Q: What does r2SCAN+rVV10 give for an unsupported (0001) nanosheet of 7 cation layers taken from the wurtzite polymorph of AlN (P6_3mc) (2×2 cell, 3 OH⁻ on the positive face and 3 H⁺ on the negative face, 1 Ga substituting Al per 33 Å² cell, dopants in the middle layers) (remark: not checked against measurements)?
A: The mean effective co-ordination number of gallium is 4.0, the ⟨d_bond⟩ of Ga is 1.942 angstrom, the average net Bader charge per Ga atom is 1.61 e and the mean change of the bond vectors well away from the dopants is 0.00 angstrom.